First-principles data

crystal & space group & method & remark & highest zone-center phonon [cm-1] \\
\hline
MgAg5P & P4/mmm & SevenNet-l3i5 (machine-learned potential) & without LO-TO splitting & 217 \\
Pt$_{3}$Zn$_{3}$Rh$_{2}$ & C222 & PET-OMAD-S (machine-learned potential) & without LO-TO splitting & 219 \\
TmAgSe2 & P-421m & MACE-MPA-0 (machine-learned potential) & without LO-TO splitting & 184 \\
RhCoHf$_{2}$ & P4/mmm & PET-OMat-S (machine-learned potential) & without LO-TO splitting & 164 \\
AlAsSiS & P3m1 & rev-vdW-DF2 & without LO-TO splitting & 494 \\
InB$_{2}$N$_{2}$P & P3m1 & PET-OMAD-S (machine-learned potential) & without LO-TO splitting & 1176 \\
Li3ErBi2 & P-3m1 & SevenNet-0 (machine-learned potential) & without LO-TO splitting & 304 \\
W$_{3}$CrC$_{2}$N$_{2}$ & P3m1 & GGA-PBEsol & without LO-TO splitting & 733 \\
Be$_{3}$MgSeTe$_{3}$ & R3m & PET-MAD-S 1.6+D3(BJ) (machine-learned potential) & without LO-TO splitting & 526 \\
Al$_{7}$CoW$_{2}$Ti$_{2}$ & Imm2 & EAM (force field) & without LO-TO splitting & 298 \\
ZnRbP & P-6m2 & GGA-PBEsol & without LO-TO splitting & 319 \\
half-Heusler CuMgSb & - & LDA & without LO-TO splitting & 211 \\